Crystal	Symmetry	System	Method	Remark	Result
α-quartz GeO2	P3121	interstitial Hf, in the lowest form on its migration path	DFT (PBEsol)	a rival form or path lies close; not checked against measurements	lowest eigenvalue of the elastic dipole tensor in charge state +4, with the Fermi level at the VBM (positive for lattice expansion) -5.5 eV; intermediate principal component of the defect elastic dipole in charge state +4, Fermi energy at the valence-band maximum, positive for a defect that expands the host -0.8 eV; highest elastic dipole principal value for the defect with charge +4, Fermi level at the top of the valence band (expansion positive) 4.5 eV
the reaction (CH3)3CNH2* → CH3C(CH2)(CH3)NH2* + H* on Co(0001)	-	-	harmonic transition-state theory on optB88-vdW//rev-vdW-DF2	the same calculation in rev-vdW-DF2 missed its lab check on barriers	200 °C forward rate constant, log10(k/s⁻¹) 3.8; 300 °C forward rate constant, log10(k/s⁻¹) 5.3; 400 °C forward rate constant, log10(k/s⁻¹) 6.4; log10 kb (s⁻¹ per site, unit coverages) at 300 °C 7.1; log10 of the reactive uptake coefficient per gas-surface collision at T = 300 °C -1.8
the transition state of the gas-phase protolysis WCl5 + PH3 → W(PH2)Cl4 + HCl	-	doublet path	ωB97X-D3(BJ)	-	d(H–Cl) of the forming bond 1.46 angstrom; Mayer bond index for the forming H-Cl bond 0.58
MoO2Cl2 on clean NiO(100)	-	0.73 intact molecules per nm²	r²SCAN+rVV10	no Hubbard U	net Bader charge of the adsorbate -0.29 e; vacuum-level change caused by the adsorbate 0.82 eV; modulus of the adsorbate's Hirshfeld-projected spin magnetic moment 0.00 μB
a shorted capacitor of polar (Pca21) Hf0.5Zr0.5O2 (001) between Si-ended CoSi2(001) electrodes	-	8 cation planes thick, ordered alloy, fluorite-type CoSi2 strained to fit the film, abrupt single-domain model, polarization counted from cubic fluorite, with 1/2 N added for each outermost cation at its top interface, polarized away from the top interface	r²SCAN+rVV10	not checked against measurements; the electrode is strained by up to 5.1%	zero-field OOP polarization of the mid-film geometry (ref. cubic fluorite) 58.2 μC cm⁻²; D-field in the middle of the film 59.1 μC cm⁻²; mid-film ε⊥ (vs. bulk clamped to the film's in-plane lattice) -0.1 %
Si–C cleavage reaction of Si(CH2SiH3)F2-CH2SiH3 (a cluster modeling SiC or SiCO) with HF in water	-	associative pathway, 3 additional explicit waters, etchant concentration 1 mol/L	PBE0-D3(BJ)/SMD//B3LYP-D4	this method missed its lab check	ΔG(separated reactants → product complex) at 25 °C -47.8 kJ/mol
single Co adatom on Au-substituted Ta(110) (Au in 1/4 of the top layer)	-	-	r²SCAN+rVV10	the added element's arrangement is assumed	energy change upon incorporation by exchange with a surface atom -0.659 eV
TS2 of aqueous H3PO4/H3O⁺ etching of the Si-N bond in Si(OH)2F-NHSiH3, a silicon nitride cluster	-	3 further explicit waters, etchant at 1 mol/L, its parts already together, associative path; at this point: Si-N breaks and 2 H transfers	B3LYP-D4/C-PCM	-	Si-N bond distance (bond to the leaving group) 2.506 angstrom; absolute value of the imaginary frequency 141 cm-1
La2O3(0001) (hexagonal, hydroxylated, 10.0 OH/nm²)	-	band of the bend of OH bonded to two La (mixed with the bend of OH bonded to three La; the 2nd highest in wavenumber of 3 such; one mode per cell) at the reacting site before the step O-H* + MoO2Cl2 → O-MoO2Cl* + HCl, lateral cell size 1.2 nm²	r²SCAN+rVV10	one of several forms of this termination	band composition (share of the assigned motion) 50 %
fluorinated (001)-oriented m-HfO2 slab with 7.6 bridge-bonded F atoms per nm²	-	Mo atom (bonded to 6 F, and to O of the surface) of intact adsorbed MoF6, adsorption density 0.95 nm⁻²	PBEsol ΔSCF on r²SCAN+rVV10 geometries	not checked against measurements; one of several forms of this termination; the surface is metastable, as it has a lower form; partly dissociated, with a bond stretched by over 18%; at best metastable, as a reacted form is lower; less sure, as electrons probably drifted into a level that the hole pulls down; less sure for a transition metal in a compound	Mo 3d5/2 CLS relative to Mo coordinated to 6 F in an isolated MoF6 molecule -2.48 eV
interstitial H near the Si3N4/Si(111) interface	-	1.3 Å into the amorphous Si3N4 from interface 2, bonded to 1 N at charge +1, bonded to 1 N at charge -1, Fermi level at the VBM of Si, against H2 molecules	r2SCAN meta-GGA	one site in one model; not checked against measurements	formation energy of the +1 charge state 0.00 eV
non-crystalline In-Zn oxide of metal composition In:Zn = 1:3	-	Zn atom (bonded to 6 O; to 4 O without the defect; 3.74 Å from the defect) at an O vacancy with one H 3.2 Å away (charge -1; as H on metal; the missing O was bonded to 4 Zn; the metals nearest to the vacant site are Zn at 1.5 Å, Zn at 1.6 Å, Zn at 2.0 Å, Zn at 2.7 Å and Zn at 3.2 Å)	LAK on r²SCAN geometries	such values missed their lab check; a learned potential made the glass; it may ionize in a larger cell; metals trap two of the electrons, and in HSE06 such forms are almost never as stable as charge +1	nuclear quadrupole coupling constant C_Q of ⁶⁷Zn -4.5 MHz
dissociation of adsorbed Ir(cyclo[CCHCHCHCH])(CO)2 into Ir(CO)2* and cyclo[CCHCHCHCH]* on Ir(100)	-	-	harmonic transition-state theory on optB88-vdW//rev-vdW-DF2	the same calculation in rev-vdW-DF2 missed its lab check on barriers; an adsorbate's ring lies on the surface, and has nearly left its metal	200 °C forward rate constant, log10(k/s⁻¹) 5.5; 300 °C forward rate constant, log10(k/s⁻¹) 6.8; 400 °C forward rate constant, log10(k/s⁻¹) 7.7
Sn-substituted InN (P63mc, In-site dopant fraction 1.39%, dopant density 4.5×10²⁰ cm⁻³)	-	without spin-orbit coupling, periodic arrangement of neutral dopant atoms, undoped bulk r2SCAN cell dimensions	r2SCAN meta-GGA	not checked against measurements	EF − EC (undoped host with the same number of electrons in jellium) 1.255 eV
polar orthorhombic (Pca21) HfO2 with Y on 6.25% of the cation sites and Ta on 6.25% of the cation sites	-	biaxially strained (-2%) (001) film, single Hf28Y2Ta2O64 SQS, coherent polarization reversal by exchange of the polar and nonpolar spacer layers	r²SCAN+rVV10	-	cell volume per cation at the saddle point 32.40 Å3; calculated E_gap (at the transition state) 4.32 eV
aqueous-phase oxidation of Ga(OH)2(H2O)-PH2 (a model cluster for GaP) with Br2 at the Ga-P bond	-	3 additional explicit water molecules, 1 M etchant, stepwise oxidation	ωB97M-V/SMD//B3LYP-D4	this method missed its lab check; no saddle was found, so a constrained structure stands in for it; includes the metal's uptake of water; the metal may hold too few waters	electronic energy change from the isolated reactants to transition state 2 (Ga-P bond dissociation) -242.4 kJ/mol
amorphous In-Zn oxide (In:Zn = 1:1)	-	O atom (bonded to 2 In and 2 Zn; 3.38 Å from the defect) at an O vacancy with one H 2.3 Å away (charge -1; as H on metal; the missing O was bonded to 1 In and 3 Zn; the metals nearest to the vacant site are In at 1.5 Å, Zn at 1.7 Å, Zn at 1.9 Å, Zn at 2.4 Å and Zn at 3.4 Å)	LAK on r²SCAN geometries	such values missed their lab check; a learned potential made the glass; it may ionize in a larger cell; metals trap two of the electrons, and in HSE06 such forms are almost never as stable as charge +1	¹⁷O quadrupole coupling constant (C_Q) 2.55 MHz
interfacial P at coincident Ru(0001)/w-AlN(000-1) (N-terminated)	-	one impurity atom per 0.76 nm², near-coincidence match of 4:3 surface cells, in-plane rotation 30°, misfit accommodated by straining AlN 0.5% and 0.5%	DFT (PBEsol)	not checked against measurements; an idealized interface, with no sites tried inside the AlN	impurity segregation energy from substitutional solution in bulk ruthenium, energetically most favourable site (negative if bound) -1.59 eV
F at the coincidence interface between Mo(110) and bilayer graphene	-	area per solute 1.12 nm², commensurate at 16:22 surface cells, twist angle of 6.2°, in-plane strains of -0.1% and -2.6% in the graphene	r²SCAN+rVV10	not checked against measurements; an idealized interface, with no sites tried inside the graphene	impurity segregation energy from substitutional solution in bulk molybdenum, energetically most favourable site (negative if bound) -3.97 eV
the reaction Co(iPr-dad)2* → Co(CH3CH(CH3)NCHCNCH(CH3)CH3)(iPr-dad)* + H* on Co/Si-terminated CoSi(100) precovered with 2.6 CH3 per nm²	-	1.56 nm² cell, iPr-dad: 1,4-diisopropyl-1,4-diazabutadiene	optB88-vdW//rev-vdW-DF2	the same calculation in rev-vdW-DF2 missed its lab check on clean surfaces' barriers; the program warned about an electronic state	forward activation barrier from the adsorbed reactant 0.75 eV
(2×1)-reconstructed Si(100) surface with each dimer atom capped by one Br	-	O atom (in Cl2MoO2; bonded to Mo, and to Si of the surface) of reacted MoO2Cl2 (turned into BrCl2MoO2 (with Br from the slab, on Si)), adsorption density 0.85 nm⁻²	r²SCAN ΔSCF on r²SCAN+rVV10 geometries	its lab check passed, but had no case like this; other products may be lower; less sure, as electrons probably drifted into a level that the hole pulls down	BE(O 1s) relative to E_vac of the surface prior to adsorption (single-line experimental calibration) 536.28 eV
the aqueous cleavage of the Si-Si bond of SiH2(SiH3)-SiH3 (a cluster model of silicon) by water	-	2 further explicit waters, in pure water, direct path with no adduct	ωB97M-V/SMD//B3LYP-D4	this method missed its lab check	ΔE_elec of the reactant complex vs. separated reactants -18.6 kJ/mol; electronic energy of the transition state relative to the separated reactants (Si-O forms, Si-Si breaks and H transfer) 102.9 kJ/mol; relative electronic energy of the product complex (separated reactants set to zero) -81.6 kJ/mol
α-Al2O3	-	F–Hf defect pair (F(O)–Hf(Al)), charge +1, spin 1/2, about C1 symmetry, nucleus: Hf with 5 O at 1.99 to 2.12 Å and 1 F at 2.10 Å, part of the defect and with the most spin	HSE06 hybrid DFT	hardly checked against measurements for such a metal; the orbital term is left out, and may be large; the isotropic part lacks core polarization	A_iso(¹⁷⁷Hf) 10.5 MHz; ¹⁷⁷Hf dipolar HFC A_dip (A∥ = A_iso + 2A_dip) -15.4 MHz
β-Ga2O3	-	Fe–Li defect pair (Fe(Ga)–Li(Ga)), charge -2, spin 5/2, on the Ga site with 6 O at a mean 2.00 Å and the Ga site with 6 O at a mean 2.00 Å, about C1 symmetry, nucleus: Ga with 4 O at 1.79 to 1.88 Å, 3.23 Å from the atom with the most spin	HSE06 hybrid DFT	the isotropic part lacks core polarization	isotropic hyperfine parameter a(⁶⁹Ga) 14.1 MHz; b(⁶⁹Ga) (axial hf term, A∥ = a + 2b) 1.21 MHz
InGaZnO4 (amorphous, quench rate = 3 K/ps)	-	O atom (of a hydroxyl; neighbours Ga at 1.84 Å (which has 4 O), In at 2.12 Å (5 O); H at 1.004 Å; 1.0 Å from the defect) at interstitial H (charge +1; as a hydroxyl; nearest metals Ga at 2.4 Å, In at 2.6 Å, Zn at 2.7 Å, Zn at 2.7 Å and Ga at 2.9 Å), broadened by 1 eV, energy scale aligned to the experimental peak of ZnO	LAK with a full core hole on r²SCAN geometries	not checked against measurements; a learned potential made the glass	O K-edge absorption cross section at the 1st of 2 peaks 0.97 Mb; oxygen K-edge photoabsorption cross section at peak 2 of 2 1.24 Mb
a bilayer of WSSe (S-W-Se from the bottom) on WSSe (Se-W-S from the bottom) sliding from AbA BcB to AbA CaC stacking	-	under a vertical pressure of 2 GPa, sites lettered from the bottom, anions in capitals	rev-vdW-DF2	not checked against measurements; sensitive to the choice of valence shells	Frenkel-Kontorova shear soliton energy 1.310 eV/nm; tensile DW energy (FK model) 2.062 eV/nm; tensile domain wall thickness in the FK model 4.83 nm
Os	P63/mmc	shear plane (0001), shear direction [1-100], remaining stresses zero	r2SCAN meta-GGA	-	separation of the neighboring osmium atoms pulled apart most when sheared to 14% strain 2.988 angstrom
clean C54-TiSi2(001)	-	surface Ti atom (bonded to 10 Si, and to C of the adsorbate; 2.1 Å below the adsorbate-free surface's top heavy atom) beside reacted CF (split into C (on Si and Ti) and F (on Ti)), adsorption density 0.64 nm⁻²	PBEsol ΔSCF on r²SCAN+rVV10 geometries	its lab check passed, but had no case like this; the thin slab distorts; the surface is metastable, as it has a lower form; other products may be lower	Ti 2p3/2 core-level shift with respect to the substrate line 0.33 eV
gas-phase protolysis Rh(EtCp)(cod) + HCl → Rh(cod)Cl + EtCpH	-	EtCpH: 1-ethylcyclopentadiene, cod: 1,5-cyclooctadiene	ωB97M-V//ωB97X-D3(BJ)	-	Eckart tunneling correction factor for the highest transition state at 100 °C 1; Eckart tunneling correction factor for the highest transition state at 200 °C 1; Eckart tunneling correction factor for the highest transition state at 300 °C 1; Eckart tunneling correction factor for the highest transition state at 400 °C 1
amorphous In-Ga oxide (In:Ga = 1:1)	-	O atom (bonded to 2 In and 1 Ga; 2.72 Å from the defect) at an O vacancy holding two H (charge +2; as one H on metal and a hydroxyl; the missing O was bonded to 2 In and 1 Ga; nearest metals Ga at 1.8 Å, In at 2.3 Å, In at 2.9 Å, In at 3.7 Å and Ga at 3.7 Å)	LAK on r²SCAN geometries	such values missed their lab check; a learned potential made the glass	¹⁷O quadrupole coupling constant (C_Q) 3.26 MHz
SiO2(101) (α-cristobalite, 4.9 single silanols/nm²)	-	band of the Si-O stretch of OH bonded to Si and Zn (one mode per cell) at the reacting site after the step Zn-O-H* + Hf(NMe2)4 → Zn-O-Hf(NMe2)3* + HNMe2 (earlier: ZnMe2 binds at O-H and loses Me as CH4, then H2O replaces the grafted group's Me with OH, releasing CH4), lateral cell size 1.6 nm²	r²SCAN+rVV10	not checked against measurements; the product may have lower forms	IIR per cell (E ⊥ surface) 72 km/mol
C substituting for O, with H added, near the a-HfO2/a-InGaZnO4 interface	-	at a depth of 6.7 Å in amorphous InGaZnO4 from interface 1	HISS	one site in one model; one charge is only metastable; the glass itself may hold the carrier; the passivant doesn't stay bonded at the defect; a nearby site is lower; a lower state of another sort isn't counted; includes a wider rearrangement of the stack; an unsure charge correction; the same calculation in HSE06 missed its lab check	+7/+5 CTL referenced to the VBM of amorphous InGaZnO4 3.89 eV